Computed values

formula	system	method	remark	result
hydroxylated alpha-Al2O3 (0001) carrying 15.3 × 10¹⁴ bridging OH/cm²	band of the bend of OH bonded to two Al (the highest in wavenumber of 3 such; 4 modes per cell) at the reacting site after the step O-H* + MoF6 → O-MoF5* + HF, supercell cross-section 1.4 nm²	rev-vdW-DF2	such values missed their lab check in r2SCAN+rVV10; the product may have lower forms	intensity-weighted band centre (harmonic) 947 1/cm
m-hafnium oxide	defect pair of a F-for-O substitution and H at an interstitial site, charge 0, at a 3-fold site of O, C1 symmetry, local vibrational mode: the highest of 3	RPBE at r2SCAN's lattice	-	harmonic vibrational frequency 1442 1/cm